NaYAg2 [P4/nmm] by a learned potential, on slabs that it relaxed and DFT didn't -> mean surface energy of the equilibrium shape, from slabs that a learned potential relaxed and DFT didn't 0.46 J/m², share of the equilibrium shape on its main form of face, from slabs that a learned potential relaxed and DFT didn't 66 %, flatness of the equilibrium shape, from slabs that a learned potential relaxed and DFT didn't 3.91, elongation of the equilibrium shape, from slabs that a learned potential relaxed and DFT didn't 1, sphericity of the equilibrium shape, from slabs that a learned potential relaxed and DFT didn't 0.68
K2Y5Bi4Se2 [R-3m] by a learned potential, on slabs that it relaxed and DFT didn't -> mean surface energy of the equilibrium shape, from slabs that a learned potential relaxed and DFT didn't 0.37 J/m², share of the equilibrium shape on its main form of face, from slabs that a learned potential relaxed and DFT didn't 55 %, flatness of the equilibrium shape, from slabs that a learned potential relaxed and DFT didn't 2.69, elongation of the equilibrium shape, from slabs that a learned potential relaxed and DFT didn't 1, sphericity of the equilibrium shape, from slabs that a learned potential relaxed and DFT didn't 0.73
Sr5Pt2Ag2Sb4Cl2 [R-3m] by a learned potential, on slabs that it relaxed and DFT didn't -> mean surface energy of the equilibrium shape, from slabs that a learned potential relaxed and DFT didn't 0.39 J/m², share of the equilibrium shape on its main form of face, from slabs that a learned potential relaxed and DFT didn't 68 %, flatness of the equilibrium shape, from slabs that a learned potential relaxed and DFT didn't 3.95, elongation of the equilibrium shape, from slabs that a learned potential relaxed and DFT didn't 1, sphericity of the equilibrium shape, from slabs that a learned potential relaxed and DFT didn't 0.67
SrH2Te2O8 [P21/c] by a learned potential, on slabs that it relaxed and DFT didn't -> mean surface energy of the equilibrium shape, from slabs that a learned potential relaxed and DFT didn't 0.69 J/m², share of the equilibrium shape on its main form of face, from slabs that a learned potential relaxed and DFT didn't 27 %, flatness of the equilibrium shape, from slabs that a learned potential relaxed and DFT didn't 1.44, elongation of the equilibrium shape, from slabs that a learned potential relaxed and DFT didn't 1.17, sphericity of the equilibrium shape, from slabs that a learned potential relaxed and DFT didn't 0.91
ZnInGaO4 [P2/m] by a learned potential, on slabs that it relaxed and DFT didn't -> mean surface energy of the equilibrium shape, from slabs that a learned potential relaxed and DFT didn't 0.84 J/m², share of the equilibrium shape on its main form of face, from slabs that a learned potential relaxed and DFT didn't 53 %, flatness of the equilibrium shape, from slabs that a learned potential relaxed and DFT didn't 2.04, elongation of the equilibrium shape, from slabs that a learned potential relaxed and DFT didn't 1.04, sphericity of the equilibrium shape, from slabs that a learned potential relaxed and DFT didn't 0.78
Bi2MgO6 [I4/m] by a learned potential, on slabs that it relaxed and DFT didn't -> mean surface energy of the equilibrium shape, from slabs that a learned potential relaxed and DFT didn't 0.76 J/m², share of the equilibrium shape on its main form of face, from slabs that a learned potential relaxed and DFT didn't 51 %, flatness of the equilibrium shape, from slabs that a learned potential relaxed and DFT didn't 1, elongation of the equilibrium shape, from slabs that a learned potential relaxed and DFT didn't 1.42, sphericity of the equilibrium shape, from slabs that a learned potential relaxed and DFT didn't 0.90
YZrBi [I4/mmm] by a learned potential, on slabs that it relaxed and DFT didn't -> mean surface energy of the equilibrium shape, from slabs that a learned potential relaxed and DFT didn't 1.23 J/m², share of the equilibrium shape on its main form of face, from slabs that a learned potential relaxed and DFT didn't 31 %, flatness of the equilibrium shape, from slabs that a learned potential relaxed and DFT didn't 1.26, elongation of the equilibrium shape, from slabs that a learned potential relaxed and DFT didn't 1, sphericity of the equilibrium shape, from slabs that a learned potential relaxed and DFT didn't 0.94
Ti3NbN5 [Cmcm] by a learned potential, on slabs that it relaxed and DFT didn't -> mean surface energy of the equilibrium shape, from slabs that a learned potential relaxed and DFT didn't 1.42 J/m², share of the equilibrium shape on its main form of face, from slabs that a learned potential relaxed and DFT didn't 39 %, flatness of the equilibrium shape, from slabs that a learned potential relaxed and DFT didn't 1.23, elongation of the equilibrium shape, from slabs that a learned potential relaxed and DFT didn't 1.16, sphericity of the equilibrium shape, from slabs that a learned potential relaxed and DFT didn't 0.80
Li3CuF6 [R-3] by a learned potential, on slabs that it relaxed and DFT didn't -> mean surface energy of the equilibrium shape, from slabs that a learned potential relaxed and DFT didn't 0.47 J/m², share of the equilibrium shape on its main form of face, from slabs that a learned potential relaxed and DFT didn't 49 %, flatness of the equilibrium shape, from slabs that a learned potential relaxed and DFT didn't 1, elongation of the equilibrium shape, from slabs that a learned potential relaxed and DFT didn't 1.13, sphericity of the equilibrium shape, from slabs that a learned potential relaxed and DFT didn't 0.92
NaMg3AlTe5 [P2_13] by a learned potential, on slabs that it relaxed and DFT didn't -> mean surface energy of the equilibrium shape, from slabs that a learned potential relaxed and DFT didn't 0.38 J/m², share of the equilibrium shape on its main form of face, from slabs that a learned potential relaxed and DFT didn't 99 %, flatness of the equilibrium shape, from slabs that a learned potential relaxed and DFT didn't 1, elongation of the equilibrium shape, from slabs that a learned potential relaxed and DFT didn't 1, sphericity of the equilibrium shape, from slabs that a learned potential relaxed and DFT didn't 0.91
MnTiO4 [P4/m] by a learned potential, on slabs that it relaxed and DFT didn't -> mean surface energy of the equilibrium shape, from slabs that a learned potential relaxed and DFT didn't 0.75 J/m², share of the equilibrium shape on its main form of face, from slabs that a learned potential relaxed and DFT didn't 74 %, flatness of the equilibrium shape, from slabs that a learned potential relaxed and DFT didn't 1, elongation of the equilibrium shape, from slabs that a learned potential relaxed and DFT didn't 2.08, sphericity of the equilibrium shape, from slabs that a learned potential relaxed and DFT didn't 0.82
Zr4Co2C [Fd-3m] by a learned potential, on slabs that it relaxed and DFT didn't -> mean surface energy of the equilibrium shape, from slabs that a learned potential relaxed and DFT didn't 2.38 J/m², share of the equilibrium shape on its main form of face, from slabs that a learned potential relaxed and DFT didn't 41 %, flatness of the equilibrium shape, from slabs that a learned potential relaxed and DFT didn't 1, elongation of the equilibrium shape, from slabs that a learned potential relaxed and DFT didn't 1, sphericity of the equilibrium shape, from slabs that a learned potential relaxed and DFT didn't 0.98
Mo7S13 [Pmma] by a learned potential, on slabs that it relaxed and DFT didn't -> mean surface energy of the equilibrium shape, from slabs that a learned potential relaxed and DFT didn't 0.50 J/m², share of the equilibrium shape on its main form of face, from slabs that a learned potential relaxed and DFT didn't 73 %, flatness of the equilibrium shape, from slabs that a learned potential relaxed and DFT didn't 4.8, elongation of the equilibrium shape, from slabs that a learned potential relaxed and DFT didn't 1.22, sphericity of the equilibrium shape, from slabs that a learned potential relaxed and DFT didn't 0.59
RbSbTeSe [R3m] by a learned potential, on slabs that it relaxed and DFT didn't -> mean surface energy of the equilibrium shape, from slabs that a learned potential relaxed and DFT didn't 0.26 J/m², share of the equilibrium shape on its main form of face, from slabs that a learned potential relaxed and DFT didn't 69 %, flatness of the equilibrium shape, from slabs that a learned potential relaxed and DFT didn't 1, elongation of the equilibrium shape, from slabs that a learned potential relaxed and DFT didn't 1.2, sphericity of the equilibrium shape, from slabs that a learned potential relaxed and DFT didn't 0.88
ZnGa2GeAs4 [I-4] by a learned potential, on slabs that it relaxed and DFT didn't -> mean surface energy of the equilibrium shape, from slabs that a learned potential relaxed and DFT didn't 0.92 J/m², share of the equilibrium shape on its main form of face, from slabs that a learned potential relaxed and DFT didn't 59 %, flatness of the equilibrium shape, from slabs that a learned potential relaxed and DFT didn't 1.02, elongation of the equilibrium shape, from slabs that a learned potential relaxed and DFT didn't 1, sphericity of the equilibrium shape, from slabs that a learned potential relaxed and DFT didn't 0.94
Hf4Zr5 [P6_3/mmc] by a learned potential, on slabs that it relaxed and DFT didn't -> mean surface energy of the equilibrium shape, from slabs that a learned potential relaxed and DFT didn't 2.00 J/m², share of the equilibrium shape on its main form of face, from slabs that a learned potential relaxed and DFT didn't 50 %, flatness of the equilibrium shape, from slabs that a learned potential relaxed and DFT didn't 1, elongation of the equilibrium shape, from slabs that a learned potential relaxed and DFT didn't 1.02, sphericity of the equilibrium shape, from slabs that a learned potential relaxed and DFT didn't 0.97
Na3CuTe2 [I4_132] by a learned potential, on slabs that it relaxed and DFT didn't -> mean surface energy of the equilibrium shape, from slabs that a learned potential relaxed and DFT didn't 0.31 J/m², share of the equilibrium shape on its main form of face, from slabs that a learned potential relaxed and DFT didn't 51 %, flatness of the equilibrium shape, from slabs that a learned potential relaxed and DFT didn't 1, elongation of the equilibrium shape, from slabs that a learned potential relaxed and DFT didn't 1, sphericity of the equilibrium shape, from slabs that a learned potential relaxed and DFT didn't 0.97
Cu2InAlSe3S [P1] by a learned potential, on slabs that it relaxed and DFT didn't -> mean surface energy of the equilibrium shape, from slabs that a learned potential relaxed and DFT didn't 0.60 J/m², share of the equilibrium shape on its main form of face, from slabs that a learned potential relaxed and DFT didn't 17 %, flatness of the equilibrium shape, from slabs that a learned potential relaxed and DFT didn't 1.01, elongation of the equilibrium shape, from slabs that a learned potential relaxed and DFT didn't 1.33, sphericity of the equilibrium shape, from slabs that a learned potential relaxed and DFT didn't 0.91
Na4Li2PtAs4 [P4/mnc], face: (0 0 1) by a learned potential, on slabs that it relaxed and DFT didn't -> mean surface energy of the equilibrium shape, from slabs that a learned potential relaxed and DFT didn't 0.35 J/m², share of the equilibrium shape on its main form of face, from slabs that a learned potential relaxed and DFT didn't 61 %, flatness of the equilibrium shape, from slabs that a learned potential relaxed and DFT didn't 1.13, elongation of the equilibrium shape, from slabs that a learned potential relaxed and DFT didn't 1, sphericity of the equilibrium shape, from slabs that a learned potential relaxed and DFT didn't 0.91, share of the equilibrium shape on {001}, from slabs that a learned potential relaxed and DFT didn't 11 %
Fe9Co4Zn12 [I4/mmm] by a learned potential, on slabs that it relaxed and DFT didn't -> mean surface energy of the equilibrium shape, from slabs that a learned potential relaxed and DFT didn't 1.45 J/m², share of the equilibrium shape on its main form of face, from slabs that a learned potential relaxed and DFT didn't 51 %, flatness of the equilibrium shape, from slabs that a learned potential relaxed and DFT didn't 1, elongation of the equilibrium shape, from slabs that a learned potential relaxed and DFT didn't 1.34, sphericity of the equilibrium shape, from slabs that a learned potential relaxed and DFT didn't 0.91
Heusler TbCu2In, face: (1 0 0) by a learned potential, on slabs that it relaxed and DFT didn't -> mean surface energy of the equilibrium shape, from slabs that a learned potential relaxed and DFT didn't 1.56 J/m², share of the equilibrium shape on its main form of face, from slabs that a learned potential relaxed and DFT didn't 31 %, flatness of the equilibrium shape, from slabs that a learned potential relaxed and DFT didn't 1, elongation of the equilibrium shape, from slabs that a learned potential relaxed and DFT didn't 1, sphericity of the equilibrium shape, from slabs that a learned potential relaxed and DFT didn't 0.98, share of the equilibrium shape on {100}, from slabs that a learned potential relaxed and DFT didn't 15 %
SrNi4O8 [R-3m], face: (0 0 1) by a learned potential, on slabs that it relaxed and DFT didn't -> mean surface energy of the equilibrium shape, from slabs that a learned potential relaxed and DFT didn't 0.97 J/m², share of the equilibrium shape on its main form of face, from slabs that a learned potential relaxed and DFT didn't 54 %, flatness of the equilibrium shape, from slabs that a learned potential relaxed and DFT didn't 1.3, elongation of the equilibrium shape, from slabs that a learned potential relaxed and DFT didn't 1, sphericity of the equilibrium shape, from slabs that a learned potential relaxed and DFT didn't 0.89, share of the equilibrium shape on {001}, from slabs that a learned potential relaxed and DFT didn't 0.00 %
SiO2 [C2] by a learned potential, on slabs that it relaxed and DFT didn't -> mean surface energy of the equilibrium shape, from slabs that a learned potential relaxed and DFT didn't 2.25 J/m², share of the equilibrium shape on its main form of face, from slabs that a learned potential relaxed and DFT didn't 15 %, flatness of the equilibrium shape, from slabs that a learned potential relaxed and DFT didn't 1.02, elongation of the equilibrium shape, from slabs that a learned potential relaxed and DFT didn't 1.09, sphericity of the equilibrium shape, from slabs that a learned potential relaxed and DFT didn't 0.95
LiNb6N3S6 [P-31m] by a learned potential, on slabs that it relaxed and DFT didn't -> mean surface energy of the equilibrium shape, from slabs that a learned potential relaxed and DFT didn't 0.60 J/m², share of the equilibrium shape on its main form of face, from slabs that a learned potential relaxed and DFT didn't 49 %, flatness of the equilibrium shape, from slabs that a learned potential relaxed and DFT didn't 2.53, elongation of the equilibrium shape, from slabs that a learned potential relaxed and DFT didn't 1, sphericity of the equilibrium shape, from slabs that a learned potential relaxed and DFT didn't 0.76